r2SCAN+D3(BJ) predicts that InCuO2 (I4mm) (at 8 GPa) has a density of states within about 0.2 eV of the Fermi level of 0.204 states/eV per atom and a mean Fermi velocity of 5.533 10⁵ m/s.
r2SCAN gives Co3FeGeSi3 (R3) a density of states within about 0.2 eV of the Fermi level of 0.259 states/eV per atom, a spin polarisation near the Fermi level of 42.66 % and a largest spin moment on one atom of 1.160 μB.
LDA predicts that PbTlLi2 (Fm-3m) (using the Li2CdPb cell parameters) (remark: doubtful) has a density of states within about 0.2 eV of the Fermi level of 0.424 states/eV per atom and a mean Fermi velocity of 10.66 10⁵ m/s.
RPBE predicts that Co3N (P6322) has a density of states within about 0.2 eV of the Fermi level of 1.219 states/eV per atom, a spin polarisation near the Fermi level of -55.33 % and a largest spin moment on one atom of 1.022 μB.
PBEsol predicts that Al3Zn2 (C2/m) ((100) in-plane biaxial strain of +2%) has a density of states within about 0.2 eV of the Fermi level of 0.356 states/eV per atom, an energy relative to the unstrained cell of 3.151 meV/atom and a mean in-plane stress, positive in tension of 1.729 GPa.
LDA gives NbTaSe5 (I4mm) a density of states within about 0.2 eV of the Fermi level of 0.544 states/eV per atom.
PBEsol+SOC gives ordered Ti0.5Zr0.5N (P4/mmm) (at 8 GPa) a density of states within about 0.2 eV of the Fermi level of 0.403 states/eV per atom and a mean Fermi velocity of 7.541 10⁵ m/s.
PBE gives Ag2In2Sn (Cm) (remark: doubtful: the k-mesh, or the interpolation on it, may be too coarse) a density of states within about 0.2 eV of the Fermi level of 0.403 states/eV per atom.